Calculations on the reaction Al(acac)2* + F* → AlF(acac)2(g) at the added Al atom (originally bonded to 5 F) on α-AlF3(01-12) + 1 AlF3 (surface unit cell of 1.92 nm²) with HSE06-D3(BJ)//r²SCAN+rVV10 (remark: not checked against measurements; a state may be metastable) yield an energy cost of releasing the etch product from the surface into the gas phase of 3.52 eV.

Calculations on the reaction GaI3* → Ga vacancy + GaI3(g) at a top Ga atom (originally bonded to 3 F and 2 O) on fluorinated β-Ga2O3(010), with 11.6 F per nm² (1.37 nm² cell) with HSE06-D3(BJ)//r²SCAN+rVV10 (remark: not checked against measurements; a state may be metastable; the surface is metastable, as it has a lower form) yield an energy cost of releasing the etch product from the surface into the gas phase of 3.66 eV.

Calculations on the reaction HfI* + 3 F* → HfF3I(g) at the added Hf atom (originally bonded to 6 F) on HfF4 (100) with one HfF4 unit added (surface unit cell of 1.52 nm²) with HSE06-D3(BJ)//r²SCAN+rVV10 (remark: not checked against measurements) yield an energy cost of releasing the etch product from the surface into the gas phase of 1.79 eV.

With HSE06-D3(BJ)//r²SCAN+rVV10, we obtain for the reaction Hf(CO)* + 4 F* → Hf vacancy + HfF4(CO)(g) at a top Hf atom (originally bonded to 5 F and 1 O) on non-crystalline HfO2 with 6.7 F atoms per square nanometre (surface unit cell of 1.19 nm²) (remark: not checked against measurements; a state may be metastable; one patch of a glass that a learned potential made; the surface is metastable, as it has a lower form) an energy cost of releasing the etch product from the surface into the gas phase of 4.01 eV.

With ωB97M-V//r²SCAN+rVV10, we obtain for the reaction Mg(TMEDA)* + 2 F* → Mg vacancy + MgF2(TMEDA)(g) (TMEDA = tetramethylethylenediamine) at a top Mg atom (originally bonded to 5 F) on (110) MgF2 (surface unit cell of 1.58 nm²) (remark: not checked against measurements) an energy cost of releasing the etch product from the surface into the gas phase of 5.98 eV.

With ωB97M-V//r²SCAN+rVV10, we obtain for the reaction Ca(CH3)* + F* → Ca vacancy + CaF(CH3)(g) at a top Ca atom (originally bonded to 7 F) on (111) CaF2 (surface unit cell of 1.52 nm²) (remark: not checked against measurements) an energy cost of releasing the etch product from the surface into the gas phase of 6.18 eV.

Calculations on the reaction Cu(hfac)(PMe3)* → Cu(hfac)(PMe3)(g) at the added Cu atom (originally bonded to 3 Cu) on Cu(111) with one atom added on the surface (surface unit cell of 1.37 nm²) with rev-vdW-DF2//r²SCAN+rVV10 (remark: not checked against measurements; a state may be metastable) yield an energy cost of releasing the etch product from the surface into the gas phase of 1.58 eV.

With rev-vdW-DF2//r²SCAN+rVV10, we obtain for the reaction Ti(hfac)2* + 2 F* → Ti vacancy + TiF2(hfac)2(g) at a top Ti atom (originally bonded to 4 O and 2 F) on fluorinated anatase TiO2(101), with 10.3 F per nm² (1.16 nm² cell) (remark: not checked against measurements; a state may be metastable; crowded by its periodic images) an energy cost of releasing the etch product from the surface into the gas phase of 1.76 eV.

Calculations on the reaction Ni(CO)2* + 2 Cl* → NiCl2(CO)2(g) at the added Ni atom (originally bonded to 4 Cl) on NiCl2 (10-14) with one NiCl2 unit added (surface unit cell of 1.44 nm²) with r²SCAN+rVV10 (remark: not checked against measurements) yield an energy cost of releasing the etch product from the surface into the gas phase of 1.43 eV.

Calculations on the reaction AlCl3(NH3)2* + 3 H* (on O) → Al vacancy holding 3 H + AlCl3(NH3)2(g) at a top Al atom (originally bonded to 3 O) on adsorbate-free α-Al2O3(0001) (surface unit cell of 1.37 nm²) with rev-vdW-DF2//r²SCAN+rVV10 (remark: not checked against measurements; a state may be metastable) yield an energy cost of releasing the etch product from the surface into the gas phase of 3.02 eV.

Calculations on the reaction Cu(NMe3)* + 2 Cl* → Cu vacancy + CuCl2(NMe3)(g) at a top Cu atom (originally bonded to 4 Cl) on (001) CuCl2 (surface unit cell of 1.67 nm²) with rev-vdW-DF2//r²SCAN+rVV10 (remark: not checked against measurements; a lower magnetic state may exist; a state may be metastable; its electronic state is in doubt) yield an energy cost of releasing the etch product from the surface into the gas phase of 1.96 eV.

With rev-vdW-DF2//r²SCAN+rVV10, we obtain for the reaction In(OCH3)* + 2 F* → In vacancy + InF2(OCH3)(g) at a top In atom (originally bonded to 6 F) on (01-12) InF3 (surface unit cell of 1.17 nm²) (remark: not checked against measurements) an energy cost of releasing the etch product from the surface into the gas phase of 4.46 eV.